Calculated properties

Crystal & Space group & Case & observed & Theory & Remark & Result \\
\hline
HfZrO4 & P21 & - & - & DFT (PBEsol) & - & formation energy -3.61 eV per atom \\
rhombohedral AlGaSe$_{3}$ & No. 155 & - & - & DFT (PBEsol) & - & elastic constant C44 23.78 GPa; Poisson's ratio (Hill average) 0.322; longitudinal speed of sound in a polycrystal 4.685 km/s; transverse speed of sound in a polycrystal 2.402 km/s; elastic Debye temperature 291.1 K \\
WPt & Pmma & -3% biaxial strain in the (100) plane & - & DFT (r2SCAN) & - & density of states within about 0.2 eV of the Fermi level 0.574 states/eV per atom; mean Fermi velocity 4.534 10⁵ m/s; energy relative to the unstrained cell 63.69 meV/atom; mean in-plane stress, positive in tension -23.98 GPa \\
trigonal GeBi$_{2}$Sb$_{2}$Te$_{7}$ & No. 164 & +3% biaxial (0001) strain at constant perpendicular cell length & - & rev-vdW-DF2 & - & mean distance to the nearest neighbour 3.101 Å; shortest distance from Ge to its first shell of neighbours 3.072 Å; longest distance from Ge to its first shell of neighbours 3.072 Å \\
6H-zinc sulphide & No. 186 & -4.5% biaxial (0001) strain at constant perpendicular cell length & unstrained ZnS (phase not stated): electron mass 0.28 m_e (300 K) & DFT (PBE) & - & mean electron effective mass 0.19 electron masses \\
ZrNiCu & P-62m & - & - & SevenNet-0 (machine-learned potential) & doubtful: it relaxed to a cell whose proportions differ from the given one's by over 8%; without LO-TO splitting & highest zone-center phonon frequency 249 cm⁻¹ \\
ordered BiBr$_{0.5}$I$_{0.5}$Cl$_{2}$ & - & 2D form & - & GLLB-SC & - & computed band gap 5.09 eV \\
BaPbNiO3 & Imm2 & at 2.5 GPa & - & DFT (PBEsol) & - & lattice constant a 3.709 Å; lattice constant b 3.827 Å; lattice constant c 12.80 Å; density 8.243 g/cm³; mean distance to the nearest neighbour 2.111 Å \\
trigonal GaAl$_{2}$As$_{2}$Sb & No. 156 & - & - & r2SCAN+D4 & - & mean electron effective mass 0.08 electron masses \\
filled skutterudite LaFe$_{4}$P$_{12}$ & - & (001) biaxial strain, ε = +1.5% & - & DFT (PBEsol) & doubtful & density of states within about 0.4 eV of the Fermi level 0.298 states/eV per atom \\
monoclinic Hf$_{2}$CN & No. 12 & R$\bar{3}$m-type ordering & - & revTPSS & - & density of states within about 0.4 eV of the Fermi level 0.227 states/eV per atom \\
tetragonal ordered IrGe$_{0.4}$Si$_{0.6}$ & No. 123 & - & - & SevenNet-0 (machine-learned potential) & - & volume 14.7 Å³ per atom \\
Rb2NiF5 & Cmcm & - & - & PBE+U & - & lattice constant a 6.025 Å; lattice constant b 14.55 Å; lattice constant c 6.632 Å \\
rhombohedral YScIn$_{2}$N$_{4}$ & No. 166 & uniaxial strain ∥ [11$\bar{2}$0]: -3% & - & DFT (r2SCAN) & without LO-TO splitting & highest zone-center phonon frequency 613 cm⁻¹ \\
cubic KLaHfTiO$_{6}$ & No. 216 & pressure: 8 GPa & - & DFT (r2SCAN) & - & lattice constant a 7.895 Å; density 6.754 g/cm³; mean distance to the nearest neighbour 2.108 Å; shortest distance from K to its first shell of neighbours 2.792 Å; longest distance from K to its first shell of neighbours 2.792 Å; change in volume -3.785 % \\
trigonal AlBAs$_{2}$ & No. 164 & - & - & r2SCAN+rVV10 & doubtful: it includes the strain energy of another functional's geometry & formation energy 0.15 eV per atom \\